We ran DFT (LDA) on C4H12Br6O4Ta2 [P-1] (remark: doubtful) and found that its directionally averaged hole effective mass (harmonic mean) is 5.927 m_e.